We ran DFT-r2SCAN on Ag₄Ba₂SrCaBi₄ (space group C2/m, No. 12) and found that its ⟨d⟩ from the Ag site to its 7 NNs is 3.225 Å.